First-principles data

Formula; Symmetry; Theory; Computed band gap [eV]
Ga3Cr6CN2; P6322; r2SCAN; 0.00
CoNi3O4; Cmmm; HSE06; 3.83
ZrRhCoTe6; P3m1; r2SCAN+rVV10; 0.00
IrMg6O8; Fm-3m; r2SCAN; 0.00
cubic perovskite caesium magnesium fluoride; -; HSE06; 9.09
PBrO4; I-4; HSE06; 4.11
anti-K2NiF4-type Ba4Sb2O; -; HSE06; 1.19
TiHfYLa2LiO9; P-1; r2SCAN; 3.97